DFT results

We ran r2SCAN ΔSCF on r2SCAN+rVV10 geometries on a surface O atom (bonded to Cl of the adsorbate; 1.3 Å above the adsorbate-free surface's top heavy atom) beside reacted ClF3 (split into ClFO (with O from the slab, with no bond to the surface) and 2 × F (on Si)) on dried a-SiO2 with strained, exposed Si atoms and 1.4 free OH groups per nm² (at a coverage of 0.69/nm²) (remark: its lab check passed, but had no case like this; one small patch, and a learned potential made the glass; the surface is metastable, as it has a lower form; other products may be lower; less sure, as electrons probably drifted into a level that the hole pulls down) and found that its binding energy Eb of the oxygen 1s level with respect to the vacuum level of the surface without adsorbates (calibrated to one measured line) is 539.78 eV, its O 1s BE shift from the substrate signal is 1.61 eV and its ΔBE_final(O 1s) vs. substrate peak is -0.06 eV.
When a surface O atom (bonded to 2 Zr, and to Mo of the adsorbate; 0.2 Å above the adsorbate-free surface's top heavy atom) beside the adsorbed product of the step MoO2Cl2 → MoO2Cl* + Cl* on clean monoclinic ZrO2(-111) surface (at a coverage of 0.75/nm²) is calculated with HSE06 ΔSCF on r2SCAN+rVV10 geometries (remark: its lab check passed, but had no case like this; the product may have lower forms), the binding energy Eb of the oxygen 1s level with respect to the vacuum level of the surface without adsorbates (calibrated to one measured line) is 536.26 eV and the O 1s BE shift from the substrate signal is 1.08 eV.
We ran r2SCAN ΔSCF on r2SCAN+rVV10 geometries on a surface O atom (bonded to 4 Mg, and to Zr of the adsorbate; 0.6 Å above the adsorbate-free surface's top heavy atom) beside intact adsorbed ZrCp(NMe2)3 on clean (100) surface of MgO (at a coverage of 0.71/nm²) (remark: its lab check passed, but had no case like this; a bond of the surface opens) and found that its binding energy Eb of the oxygen 1s level with respect to the vacuum level of the surface without adsorbates (calibrated to one measured line) is 533.94 eV, its O 1s BE shift from the substrate signal is 0.07 eV, its initial-state contribution to the substrate-referenced oxygen 1s binding-energy shift is 0.78 eV and its ΔBE_final(O 1s) vs. substrate peak is -0.71 eV.
When an O atom (in F4HMoO; bonded to H and Mo; accepting 2 H bonds from O) of the adsorbed product of the step O-MoF5* + H2O → O-MoF4(OH)* + HF (earlier: MoF6 binds at O-H and loses F as HF) on hydroxylated α-Al2O3(0001), with 15.3 bridging OH per nm² (coverage 0.73 per nm²) is calculated with PBEsol ΔSCF on r2SCAN+rVV10 geometries (remark: its lab check passed, but had no case like this; the product may have lower forms; less sure, as electrons probably drifted into a level that the hole pulls down), the binding energy Eb of the oxygen 1s level with respect to the vacuum level of the surface without adsorbates (calibrated to one measured line) is 536.87 eV and the O 1s BE shift from the substrate signal is 2.53 eV.
We ran r2SCAN ΔSCF on r2SCAN+rVV10 geometries on a surface O atom (bonded to H and Ti; accepting an H bond from O, donating an H bond to O; 0.1 Å below the surface's top heavy atom; O-Ti 1.84 Å; one of 3 alike) of hydroxylated anatase TiO2(001) at a terminal OH coverage of 4.7 nm⁻² (remark: the real surface's full reconstruction is left out) and found that its O 1s photoelectron peak position on a vacuum-referenced binding-energy scale calibrated with one experimental line is 536.97 eV, its O 1s BE shift from the substrate signal is 1.32 eV, its initial-state contribution to the substrate-referenced oxygen 1s binding-energy shift is 0.05 eV and its ΔBE_final(O 1s) vs. substrate peak is 1.27 eV.
We ran PBEsol ΔSCF on r2SCAN+rVV10 geometries on a surface O atom (bonded to Ir, and to Si of the adsorbate; 0.8 Å above the adsorbate-free surface's top heavy atom) beside reacted SiMeCl3 (split into CH3Cl2Si (on Ir and O) and Cl (on Ir)) on (2×2) phase of fcc-site O on Ir(111) at 1/4 ML coverage (at a coverage of 0.98/nm²) (remark: its lab check passed, but had no case like this; other products may be lower) and found that its binding energy of the O 1s photoemission line (zero at the Fermi level, calibrated using one measured line) is 529.89 eV.
When a surface O atom (bonded to 3 Mo, and to Hf of the adsorbate; 0.2 Å above the adsorbate-free surface's top heavy atom; one of 2 alike) beside reacted HfCp2Me2 (split into C11H13Hf (on O) and CH3 (on Mo)) on Mo(110), with half a layer of O in threefold hollows (2×1) (coverage 0.89 per nm²) is calculated with PBEsol ΔSCF on r2SCAN+rVV10 geometries (remark: its lab check passed, but had no case like this; other products may be lower), the binding energy of the O 1s photoemission line (zero at the Fermi level, calibrated using one measured line) is 530.80 eV.
We ran r2SCAN ΔSCF on r2SCAN+rVV10 geometries on a surface O atom (bonded to H and Zn, and to C of the adsorbate; donating an H bond to O; 0.6 Å above the adsorbate-free surface's top heavy atom) beside intact adsorbed acetic acid on (0001) face of wurtzite-structure ZnO after hydroxylation, carrying 5.6 OH bridges per nm² (at a coverage of 0.92/nm²) (remark: the slab has an unscreened polarization field; the slab's own field lowers the top's lines by roughly 0.2 eV against the substrate's; at best metastable, as a reacted form is lower; a bond of the surface opens) and found that its binding energy Eb of the oxygen 1s level with respect to the vacuum level of the surface without adsorbates (calibrated to one measured line) is 535.08 eV, its O 1s BE shift from the substrate signal is 1.80 eV and its initial-state contribution to the substrate-referenced oxygen 1s binding-energy shift is 0.64 eV.